HSE06+D3(BJ) gives the neutral Va$_{Te}$ defect (site 1 of 2) in Sb$_{3}$Te$_{2}$S (P$\bar{3}$m1, trigonal) (48-atom cell) a theoretical electronic gap between occupied and empty levels of 0.129 eV.
DFT-PBEsol gives Sn$_{3}$Co$_{2}$ (P6$_{3}$/mmc, hexagonal) an electronic DOS in a window of about ±0.2 eV centered on the Fermi energy of 0.721 states/eV per atom, a Hill shear modulus of 53.26 GPa, a VRH Young's modulus of 139.1 GPa, a C$_{11}$ of 170.3 GPa, a C$_{12}$ of 91.27 GPa and a C$_{13}$ of 95.10 GPa.